Within harmonic transition-state theory on RPBE//rev-vdW-DF2, SiH3N(CH3)2* → N(CH3)2* + SiH3* on tetragonal MoSi2(112) (Si-terminated) with 8.1 Cl/nm² preadsorbed (1.24 nm² cell) (remark: the layer has a lower arrangement that the search missed; the surface itself rearranges; the layer rearranges into a higher form than its reference, and a lower one may exist; may include a further rebuilding of the surface; may be too fast, as any rise to the separated fragments isn't counted) is found to have a log10 of the reactive sticking probability at 300 °C, assuming no blocking by the layer of -48.9. Within harmonic transition-state theory on RPBE//rev-vdW-DF2, the reaction Rh(EtCp)(chd)* → Rh(EtCp)* + chd* on Rh(211) precovered with 1.1 (EtCp) per nm² (1.78 nm² cell, chd: 1,3-cyclohexadiene) (remark: DFT didn't follow the whole path; may be too fast, as any rise to the separated fragments isn't counted) is found to have a log10 of the reactive sticking probability at 300 °C, assuming no blocking by the layer of -6.8. Within harmonic transition-state theory on RPBE//rev-vdW-DF2, decomposition of adsorbed SiH(CH3)3 to adsorbed SiH(CH3)2 and adsorbed CH3 on Ir(111) with 11.6 preadsorbed F atoms per nm² (1.03 nm² cell) (remark: any barrier to entering the layer is left out; only an estimate, as no saddle converged; may be too fast, as any rise to the separated fragments isn't counted) is found to have a log10 of the reactive sticking probability at 300 °C, assuming no blocking by the layer of -9.4. the bond-breaking step MoO2Br2* → MoOBr2* + O* on boron-precovered molybdenum (110), 23.2 B nm⁻² (1.12 nm² cell) was studied in harmonic transition-state theory on rev-vdW-DF2 (remark: this method missed its lab check on clean surfaces' barriers; may be too fast, as any rise to the separated fragments isn't counted), where its log10 of the reactive sticking coefficient at 300 °C equals 0.0. Within harmonic transition-state theory on RPBE//rev-vdW-DF2, the bond-breaking step (CH3)3CNH2* → CH3C(CH2)(CH3)NH2* + H* on fluorine-precovered ruthenium (0001), 11.8 F nm⁻² (1.02 nm² cell) (remark: the barrier may be too high, as the path starts above the reactants' lowest state; any barrier to entering the layer is left out; may be too fast, as any rise to the separated fragments isn't counted) is found to have a log10 of the reactive sticking probability at 300 °C, assuming no blocking by the layer of -19.9. the reaction SiH2I2* → SiHI2* + H* on Si-terminated tetragonal WSi2(112) precovered with 6.4 Br per nm² (1.24 nm² cell) was studied in harmonic transition-state theory on optB88-vdW//rev-vdW-DF2 (remark: the same calculation in rev-vdW-DF2 missed its lab check on clean surfaces' barriers; the layer has a lower arrangement that the search missed; the surface itself rearranges; the layer rearranges into a higher form than its reference, and a lower one may exist), where its log10 of the reactive sticking probability at 300 °C, assuming no blocking by the layer equals -14.7. the reaction ScCp2Cl* → ScCp2* + Cl* on Al/Sc-terminated Al3Sc(111) precovered with 10.3 H per nm² (2.03 nm² cell) was studied in harmonic transition-state theory on rev-vdW-DF2 (remark: this method missed its lab check on clean surfaces' barriers; any barrier to entering the layer is left out; may be too fast, as any rise to the separated fragments isn't counted), where its log10 of the reactive sticking probability at 300 °C, assuming no blocking by the layer equals -0.9. Within harmonic transition-state theory on optB88-vdW//rev-vdW-DF2, NbBr5* → NbBr4* + Br* on Cl-precovered, Si-terminated NbSi2(10-12) (7.8 Cl/nm²) (1.53 nm² cell) (remark: the same calculation in rev-vdW-DF2 missed its lab check on clean surfaces' barriers; the layer has a lower arrangement that the search missed; the surface itself rearranges; the layer rearranges into a higher form than its reference, and a lower one may exist; any barrier to entering the layer is left out; may be too fast, as any rise to the separated fragments isn't counted) is found to have a log10 of the reactive sticking probability at 300 °C, assuming no blocking by the layer of -4.3. TaF5* → TaF4* + F* on Ta-precovered, Si-terminated TaSi2(10-12) (17.7 Ta/nm²) (1.53 nm² cell) was studied in harmonic transition-state theory on RPBE//rev-vdW-DF2 (remark: the layer has a lower arrangement that the search missed; the surface itself rearranges; a lower path, on which other bonds change too, may exist; may be too fast, as any rise to the separated fragments isn't counted), where its log10 of the reactive sticking coefficient at 300 °C equals 0.0. Within harmonic transition-state theory on rev-vdW-DF2, the reaction Cu(P(CH3)3)(Cp)* → Cu(cyclo[CCHCHCHCH])(P(CH3)3)* + H* on Al-terminated θ-CuAl2(001) precovered with 3.3 (Cp) per nm² (1.83 nm² cell) (remark: this method missed its lab check on clean surfaces' barriers; the surface itself rearranges; the layer rearranges into a higher form than its reference, and a lower one may exist; the search may have missed a lower arrangement of the layer; any barrier to entering the layer is left out; may be too fast, as any rise to the separated fragments isn't counted) is found to have a log10 of the reactive sticking probability at 300 °C, assuming no blocking by the layer of -7.8. Within harmonic transition-state theory on rev-vdW-DF2, TiBr4* → TiBr3* + Br* on H-precovered, Al-terminated Al3Ti(110) (17.1 H/nm²) (1.4 nm² cell) (remark: this method missed its lab check on clean surfaces' barriers; the layer rearranges into a higher form than its reference, and a lower one may exist; the search may have missed a lower arrangement of the layer; any barrier to entering the layer is left out; may be too fast, as any rise to the separated fragments isn't counted) is found to have a log10 of the reactive sticking probability at 300 °C, assuming no blocking by the layer of 0.0. the elementary step AlH(CH3)2* → AlH(CH3)* + CH3* on NiAl(110) (Al/Ni termination) precovered with 3.7 Cp per nm² (1.64 nm² cell) was studied in harmonic transition-state theory on RPBE//rev-vdW-DF2 (remark: the barrier may be far too high, as the path may not begin at the reactant's lowest pose; any barrier to entering the layer is left out), where its log10 of the reactive sticking probability at 300 °C, assuming no blocking by the layer equals -14.4.